Simulation summary

Mn3CuKS4 [Cmme, No. 67] was studied in r²SCAN, where its crystal density equals 2.87 g/cc and its cohesive energy (E_coh) equals 3.80 eV atom⁻¹.

Within GGA-PBE, Ta [Pm-3n, No. 223] (no spin) is found to have a crystal density of 16.04 g/cc, a cohesive energy (E_coh) of 8.11 eV atom⁻¹ and a DOS at the Fermi level of 0.67 per eV per atom. When Ta (Im-3m) is measured, the density is 16.6 g/cm³ (bulk). When Ta (bcc, Im-3m) is measured, the cohesive energy is 8.1 eV per atom.

BaSi3P4Se [I2_12_12_1, No. 24] was studied in r2SCAN+rVV10, where its crystal density equals 3.59 g/cc, its energy relative to competing phases equals 164 meV/atom and its cohesive energy (E_coh) equals 4.24 eV atom⁻¹.

Within r2SCAN+U, γ-MnO2 [C2/m, No. 12] is found to have a crystal density of 4.97 g/cc. Experiment gives MnO2 (phase not stated) a density of 5 g/cm³ (298 K).

CrO3 [Cm, No. 8] was studied in r2SCAN+rVV10, where its crystal density equals 3.30 g/cc, its energy relative to competing phases equals 110 meV/atom and its cohesive energy (E_coh) equals 4.66 eV atom⁻¹. Experiment gives CrO3 (Ama2) a density of 2.82 g/cm³ (single crystal, X-ray density, X-ray diffraction). Experiment gives CrO3 (rhombic, Ama2) a cohesive energy of 4.4911 eV per atom (0 K).

Within r2SCAN+U, V4Hf5MgF30 [R-3, No. 148] is found to have a crystal density of 4.45 g/cc and an energy relative to competing phases of 0 meV/atom.

Pd4FeLa [Cmmm, No. 65] was studied in GGA-PBE, where its crystal density equals 9.33 g/cc, its energy relative to competing phases equals 50 meV/atom, its cohesive energy (E_coh) equals 4.50 eV atom⁻¹ and its DOS at the Fermi level equals 0.63 per eV per atom.

Bi2Mg2Ba [P-3m1, No. 164] was studied in r²SCAN, where its crystal density equals 5.85 g/cc and its cohesive energy (E_coh) equals 2.80 eV atom⁻¹. In experiments on Bi2Mg2Ba (P-3m1), the density is 5.95 g/cm³ (Al2CaSi2 type, X-ray density).

Within r2SCAN+U, Ba2NiIrO6 [Fm-3m] is found to have a crystal density of 7.89 g/cc and an energy relative to competing phases of -27 meV/atom.

Within r²SCAN, ordered CsHg0.5Zn0.5F3 [Fm-3m, No. 225] is found to have a crystal density of 6.36 g/cc, an energy relative to competing phases of -1 meV/atom and a cohesive energy (E_coh) of 3.36 eV atom⁻¹.

Within r2SCAN+U, Fe2NaO3 [P2_1, No. 4] is found to have a crystal density of 4.79 g/cc.

Within GGA-PBE, BaCO3 [R3m, No. 160] is found to have a crystal density of 4.18 g/cc, an energy relative to competing phases of 22 meV/atom and a cohesive energy (E_coh) of 6.09 eV atom⁻¹. As measured, BaCO3 (witherite, Pnma) has a density of 4.308 g/cm³ (calculated from unit cell).

Cs2MnCl4 [P21/m] was studied in GGA-PBE, where its crystal density equals 2.87 g/cc, its energy relative to competing phases equals -5 meV/atom and its cohesive energy (E_coh) equals 3.27 eV atom⁻¹.

Within r2SCAN+rVV10, Cu4La2O7 [C2/m, No. 12] is found to have a crystal density of 5.97 g/cc and a cohesive energy (E_coh) of 5.28 eV atom⁻¹.

Within r²SCAN, TaKS3 [Pnma, No. 62] is found to have a crystal density of 3.77 g/cc, an energy relative to competing phases of -23 meV/atom and a cohesive energy (E_coh) of 4.85 eV atom⁻¹.

Ca(OH)Br [P3m1] was studied in rev-vdW-DF2, where its crystal density equals 3.29 g/cc.

TiAlFeO5 [Cmc2_1, No. 36] was studied in r2SCAN+U, where its crystal density equals 4.05 g/cc and its energy relative to competing phases equals 37 meV/atom.

Within r²SCAN, AuGaP2S6 [R3] is found to have a crystal density of 3.96 g/cc, an energy relative to competing phases of 54 meV/atom and a cohesive energy (E_coh) of 3.41 eV atom⁻¹.

Heusler ScCu2Ga [Fm-3m] was studied in r²SCAN, where its crystal density equals 6.97 g/cc, its cohesive energy (E_coh) equals 4.06 eV atom⁻¹ and its DOS at the Fermi level equals 0.32 per eV per atom.

TaTiCsO5 [C2/m, No. 12] was studied in r²SCAN, where its crystal density equals 5.84 g/cc and its cohesive energy (E_coh) equals 6.49 eV atom⁻¹.

Within r2SCAN+U, Na2V3O5 [Cm] is found to have a crystal density of 4.43 g/cc and a DOS at the Fermi level of 0.111 per eV per atom.

Within r²SCAN, ZrFePo [F-43m] is found to have a crystal density of 9.92 g/cc, an energy relative to competing phases of 405 meV/atom and a cohesive energy (E_coh) of 4.26 eV atom⁻¹.

PdI2Br2 [Cmmm] was studied in rev-vdW-DF2, where its crystal density equals 5.58 g/cc and its DOS at the Fermi level equals 0.80 per eV per atom.

Within r2SCAN+D3, HgIBr [P4_2mc, No. 105] is found to have a crystal density of 6.12 g/cc and an energy relative to competing phases of 24 meV/atom.

VBaS3 [Fdd2, No. 43] was studied in r²SCAN, where its crystal density equals 4.09 g/cc and its cohesive energy (E_coh) equals 4.67 eV atom⁻¹. When VBaS3 (hexagonal, P63/mmc) is measured, the density is 4.28 g/cm³ (X-ray diffraction).

RhCoFe2 [P4/mmm, No. 123] was studied in GGA-PBE, where its crystal density equals 8.97 g/cc, its energy relative to competing phases equals 45 meV/atom, its cohesive energy (E_coh) equals 5.16 eV atom⁻¹ and its DOS at the Fermi level equals 0.96 per eV per atom.

ThCl2F2 [I4/m, No. 87] was studied in r2SCAN+rVV10, where its crystal density equals 4.98 g/cc, its energy relative to competing phases equals 14 meV/atom and its cohesive energy (E_coh) equals 5.66 eV atom⁻¹.

ZrBrCl [R3m, No. 160] was studied in r2SCAN+rVV10, where its crystal density equals 4.95 g/cc, its energy relative to competing phases equals 3 meV/atom and its cohesive energy (E_coh) equals 4.69 eV atom⁻¹.

Au2Tm [I4/mmm, No. 139] was studied in GGA-PBE, where its crystal density equals 15.18 g/cc, its energy relative to competing phases equals -89 meV/atom and its DOS at the Fermi level equals 0.34 per eV per atom.

FeBiK2O6 [Fm-3m, No. 225] was studied in r²SCAN, where its crystal density equals 5.74 g/cc, its cohesive energy (E_coh) equals 3.78 eV atom⁻¹ and its DOS at the Fermi level equals 0.329 per eV per atom.

diamond-like BC5 [P3m1, No. 156] was studied in GGA-PBE, where its crystal density equals 3.27 g/cc, its energy relative to competing phases equals 278 meV/atom, its cohesive energy (E_coh) equals 7.34 eV atom⁻¹ and its DOS at the Fermi level equals 0.13 per eV per atom. In the lab, BC5 (cubic, diamond-like) shows a density of 3.267 g/cm³.

Within GGA-PBE, Ni2AlGe [Fm-3m] is found to have a crystal density of 7.28 g/cc, an energy relative to competing phases of 111 meV/atom, a cohesive energy (E_coh) of 4.54 eV atom⁻¹ and a DOS at the Fermi level of 0.35 per eV per atom.